Computed values

HgZn$_4$S$_2$Te$_3$ in R3m, rhombohedral by HSE06 hybrid DFT => computed E$_g$^dir 0.284 eV
Ti$_4$BN$_3$ in R$\bar{3}$m, rhombohedral by DFT (PBEsol) => elastic modulus C$_{33}$ 464.4 GPa, elastic modulus C$_{44}$ 206.3 GPa, ν$_{VRH}$ 0.239, longitudinal wave speed c$_L$ in a polycrystal 9.730 km s⁻¹, polycrystalline transverse sound velocity 5.696 km s⁻¹, elastic-constant Debye temperature T$_D$ 881.1 K
MgZnS2 in P-4m2, +1% biaxial strain in the (001) plane by OFR2 => energy relative to the unstrained structure 0.549 meV per atom, average in-plane stress (tensile positive) 0.726 GPa
Sn$_2$CN$_4$ in Aea2, orthorhombic, uniaxially strained by +2.4% along [001] by r2SCAN meta-GGA => d$_{max}$ from N to its first coordination shell 2.046 angstrom, average lateral strain -0.171 %